Calculated properties

Within rev-vdW-DF2, the reaction CHCHCCHCH* → CHCHCCHC* + H* on Rh(100) (remark: this method missed its lab check) is found to have a forward activation barrier from the adsorbed reactant of 0.99 eV. Within rev-vdW-DF2, the reaction MoO2(acac)2* → MoO2(CH3C(O)CC(CH3)O)(acac)* + H* on Mo(110) precovered with 14.3 Al per nm² (1.75 nm² cell, acac: acetylacetonate) (remark: this method missed its lab check on clean surfaces' barriers; the barrier may be too high, as the path starts above the reactants' lowest state) is found to have a forward activation barrier from the adsorbed reactant of 1.00 eV, a saddle-point energy with respect to the gaseous reactant of -4.09 eV and a ΔΔE_TS (covered − clean, each vs. gas phase) of 1.32 eV.